First-principles data

PBEsol on HSE06 geometries run on alpha-quartz SiO2 (P3221), Ir on Si's site, charge -1, spin 1, about C2 symmetry, nucleus: O with 1 Si at 1.60 Å and 1 Ir at 1.95 Å, 1.95 Å from the atom with the most spin, mean of 2 alike finished: isotropic ¹⁷O HFCC = -3.57 MHz, axial component of the ¹⁷O hyperfine tensor, (A∥ − A_iso)/2 = -11.2 MHz, C_Q(¹⁷O) = -4.84 MHz, Voronoi atomic spin population ρ = 0.138 electrons
DD-PBE0 on HSE06 geometries run on monoclinic HfO2 (P21/c), Nb on Hf's site next to S on O's site, charge 0, spin 1/2, on the O site with 3 Hf at a mean 2.08 Å, about C1 symmetry, nucleus: O with 1 Nb at 2.11 Å and 3 Hf at 2.15 to 2.24 Å, 2.11 Å from the atom with the most spin, the higher in isotropic coupling's size of 2 such finished: isotropic ¹⁷O HFCC = -1.06 MHz, axial component of the ¹⁷O hyperfine tensor, (A∥ − A_iso)/2 = -6.06 MHz, C_Q(¹⁷O) = 0.83 MHz, Voronoi atomic spin population ρ = 0.047 electrons
HSE06 run on monoclinic ZrO2 (P21/c, monoclinic), Y on the Zr site, charge +1, spin 1, about C1 symmetry, nucleus: O with 3 Zr at 2.07 to 2.17 Å, 2.66 Å from the atom with the most spin (remark: a lower, rearranged state exists) finished: isotropic ¹⁷O HFCC = -4.79 MHz, axial component of the ¹⁷O hyperfine tensor, (A∥ − A_iso)/2 = -5.00 MHz, C_Q(¹⁷O) = 0.84 MHz, asymmetry parameter of the electric-field-gradient (EFG) tensor = 0.85, Voronoi atomic spin population ρ = 0.057 electrons, N_s↑ − N_s↓ in the atom's PAW sphere = 0.002 electrons
HSE06 run on monoclinic Ga2O3, Zn–vacancy defect pair (Zn_{Ga}–Vac_{O}), charge 0, spin 1/2, on the O site with 3 Ga at a mean 1.91 Å and the Ga site with 6 O at a mean 2.00 Å, about C1 symmetry, nucleus: O with 3 Ga at 1.88 to 2.03 Å and 1 Zn at 2.16 Å, 4.27 Å from the atom with the most spin (remark: this charge is never the stable one) finished: isotropic ¹⁷O HFCC = -18.1 MHz, axial component of the ¹⁷O hyperfine tensor, (A∥ − A_iso)/2 = -1.94 MHz, C_Q(¹⁷O) = -3.24 MHz, asymmetry parameter of the electric-field-gradient (EFG) tensor = 0.62, Voronoi atomic spin population ρ = 0.014 electrons, N_s↑ − N_s↓ in the atom's PAW sphere = 0.002 electrons
DD-PBE0 on HSE06 geometries run on sapphire (Al2O3), Mg–N defect pair (Mg_{Al}–N_{O}), charge 0, spin 1, about C1 symmetry, nucleus: O with 4 Al at 1.86 to 1.99 Å, 2.58 Å from the atom with the most spin finished: isotropic ¹⁷O HFCC = -6.57 MHz, axial component of the ¹⁷O hyperfine tensor, (A∥ − A_iso)/2 = -4.64 MHz, C_Q(¹⁷O) = 2.06 MHz, Voronoi atomic spin population ρ = 0.047 electrons
r2SCAN on HSE06 geometries run on tetragonal TiSrO3 (I4/mcm, tetragonal), Al–F defect pair (Al_{Ti}–F_{O}), charge +1, spin 1/2, on the O site with 4 Sr and 2 Ti at a mean 2.49 Å, about C1 symmetry, nucleus: O with 1 Al at 1.87 Å, 1 Ti at 2.18 Å and 3 Sr at 2.72 to 2.82 Å, with the most spin, mean of 2 alike (remark: some of the distortion may be the host's own; in a test radical the isotropic part was over 25% off the all-electron value) finished: isotropic ¹⁷O HFCC = -59.6 MHz, axial component of the ¹⁷O hyperfine tensor, (A∥ − A_iso)/2 = -64.8 MHz
HSE06 run on ZrHfO4 (Pc, monoclinic), Ga–Si defect pair (Ga_{Hf}–Si_{Hf}), polar orthorhombic phase, Hf and Zr in alternate (001) planes, charge 0, spin 1/2, about C1 symmetry, nucleus: O with 1 Si at 1.91 Å, 1 Hf at 2.10 Å, 1 O at 2.17 Å and 1 Zr at 2.23 Å, 2.17 Å from the atom with the most spin (remark: a lower, rearranged state exists) finished: isotropic ¹⁷O HFCC = -62.6 MHz, axial component of the ¹⁷O hyperfine tensor, (A∥ − A_iso)/2 = -45.3 MHz, C_Q(¹⁷O) = -3.28 MHz, asymmetry parameter of the electric-field-gradient (EFG) tensor = 0.58, Voronoi atomic spin population ρ = 0.267 electrons, N_s↑ − N_s↓ in the atom's PAW sphere = 0.009 electrons
PBEsol on HSE06 geometries run on rutile GeO2 (P42/mnm), Hg on Ge's site, charge 0, spin 1, about D2h symmetry, nucleus: O with 3 Ge at 1.87 to 1.89 Å, 4.37 Å from the atom with the most spin, mean of 2 alike finished: isotropic ¹⁷O HFCC = -7.77 MHz, axial component of the ¹⁷O hyperfine tensor, (A∥ − A_iso)/2 = -2.78 MHz, C_Q(¹⁷O) = 7.83 MHz, Voronoi atomic spin population ρ = 0.032 electrons
DD-PBE0 on HSE06 geometries run on HfSiO4 (I41/amd, tetragonal), Al–B defect pair (Al_{Si}–B_{Si}), charge -1, spin 1/2, about Cs symmetry, nucleus: O with 1 Al at 1.73 Å and 2 Hf at 2.04 to 2.15 Å, 2.77 Å from the atom with the most spin, mean of 2 alike finished: isotropic ¹⁷O HFCC = -2.42 MHz, axial component of the ¹⁷O hyperfine tensor, (A∥ − A_iso)/2 = -3.22 MHz, Voronoi atomic spin population ρ = 0.016 electrons
r2SCAN on HSE06 geometries run on rutile (TiO2), Tc on the Ti site, charge +2, spin 1/2, about C2 symmetry, nucleus: O with 1 Tc at 1.89 Å and 2 Ti at 2.04 to 2.07 Å, 1.89 Å from the atom with the most spin, mean of 4 alike (remark: in a test radical the isotropic part was over 25% off the all-electron value) finished: isotropic ¹⁷O HFCC = -4.24 MHz, axial component of the ¹⁷O hyperfine tensor, (A∥ − A_iso)/2 = -10.7 MHz
PBEsol on HSE06 geometries run on zircon (ZrSiO4), Y–Y defect pair (Y_{Zr}–Y_{Zr}), charge -1, spin 1/2, about Cs symmetry, nucleus: O with 1 Si at 1.60 Å and 2 Zr at 2.15 to 2.30 Å, 2.65 Å from the atom with the most spin, mean of 2 alike finished: isotropic ¹⁷O HFCC = -1.40 MHz, axial component of the ¹⁷O hyperfine tensor, (A∥ − A_iso)/2 = -8.81 MHz, Voronoi atomic spin population ρ = 0.054 electrons
DD-PBE0 on HSE06 geometries run on ZnGaInO4 (P2/m, monoclinic), W on the Ga site, Ga and Zn ordered in rows, charge +1, spin 1, about Cs symmetry, nucleus: O with 1 Ga at 1.92 Å, 1 W at 1.93 Å and 1 Zn at 2.04 Å, 1.93 Å from the atom with the most spin, mean of 2 alike finished: isotropic ¹⁷O HFCC = -1.52 MHz, axial component of the ¹⁷O hyperfine tensor, (A∥ − A_iso)/2 = -5.72 MHz, C_Q(¹⁷O) = 5.48 MHz, Voronoi atomic spin population ρ = 0.088 electrons